First-principles data

ordered InAs<sub>0.25</sub>P<sub>0.75</sub> (space group Pm-3m), ε_[110] = +1%, uniaxial
functional: OFR2
calculated band gap E<sub>g</sub>: 0.0 eV

rock-salt CdS (space group Fm-3m), +4.5% uniaxial strain along [001]
functional: DD-RSH-CAM
calculated band gap E<sub>g</sub>: 1.3 eV
experimental value: unstrained CdS (hexagonal, P63mc): band gap 2.42 eV

ScPt<sub>2</sub>Ga (space group P6<sub>3</sub>/mmc)
functional: HSE06
calculated band gap E<sub>g</sub>: 0.0 eV

NiAgAl (space group Cmcm)
functional: AM05
calculated band gap E<sub>g</sub>: 0.0 eV

MgAg<sub>4</sub>P<sub>2</sub> (space group P4<sub>2</sub>/mnm)
functional: r²SCAN
calculated band gap E<sub>g</sub>: 0.0 eV

Ni8SnGe (space group C2/m)
functional: HSE03
calculated band gap E<sub>g</sub>: 0.0 eV

CaZn2SSe2 (space group I-4m2)
functional: DD-r2SCANH
calculated band gap E<sub>g</sub>: 3.1 eV

TiWSi<sub>2</sub>O<sub>8</sub> (space group Imm2)
functional: SOGGA
calculated band gap E<sub>g</sub>: 0.0 eV